SrCa2Al2N4 (space group Pnna); DFT-r2SCAN; formation energy: -1.28 eV/atom
Ba27O26(O2) (space group I4/mmm); DFT-r2SCAN; formation energy: -2.72 eV/atom
Pb2MnO6 (space group P42/mnm); r²SCAN+U; formation energy: -1.27 eV/atom
Sc4TiTaC5 (space group Cm); DFT-r2SCAN; formation energy: -0.76 eV/atom
Ba4CuZn3Si19 (space group R3c); DFT-r2SCAN; formation energy: -0.21 eV/atom
DyGaO3 (space group Fddd); DFT-r2SCAN; formation energy: -3.02 eV/atom
Rb8FeSb7S16 (space group C2); r²SCAN+rVV10; formation energy: -0.85 eV/atom
NbGeAs (space group Pnma); DFT-r2SCAN; formation energy: -0.48 eV/atom
Pt4Zn11Al (space group P4/mmm); DFT-r2SCAN; formation energy: -0.47 eV/atom
IrAl3 (space group P63/mmc); DFT-r2SCAN; formation energy: -0.74 eV/atom
CaMgPd (space group Pnma); DFT-r2SCAN; formation energy: -0.60 eV/atom
K2CuV2O8 (space group P21); r²SCAN+U; formation energy: -1.88 eV/atom
Ti2InN (space group P63/mmc); DFT-r2SCAN; formation energy: -1.22 eV/atom
Mg6Hf9N16 (space group C2/m); DFT-HSE06; formation energy: -1.57 eV/atom
MgZn5Ti12O30 (space group P1); DFT-r2SCAN; formation energy: -2.95 eV/atom
skippenite (Bi2TeSe2) (space group R-3m); r²SCAN+rVV10; formation energy: -0.35 eV/atom [experiment: formation enthalpy = -128 kJ/mol, or -0.265 eV/atom]
Hf2Zr5InC6Sb (space group P3m1); DFT-r2SCAN; formation energy: -0.90 eV/atom
LaBiO3 (space group P4/nmm); r²SCAN+U; formation energy: -2.57 eV/atom
Ca2Sn (space group Pnma); DFT-r2SCAN; formation energy: -0.77 eV/atom
Mo3B2 (space group P4/mbm); DFT-r2SCAN; formation energy: -0.40 eV/atom
LiYHf5Zr10O30 (space group P1); DFT-r2SCAN; formation energy: -3.56 eV/atom
Y3NTe3 (space group Pnma); r²SCAN+rVV10; formation energy: -1.75 eV/atom
LiZn6Al17Te32 (space group P2); DFT-HSE06; formation energy: -0.62 eV/atom
KSc2Ti2B6O2 (space group P-3m1); DFT-r2SCAN; formation energy: -1.56 eV/atom